Simulation summary

Within VASP (PBEsol), 4H-SiC grown at T = 1800 °C with anion share 1 and doped with Al to 10^18.9 cm^-3 is found to have a log₁₀ of the hole density in cm⁻³ of 18.16, a log₁₀(solubility/cm⁻³) of 20.32 and a supersaturation Δμ of -1.02 eV.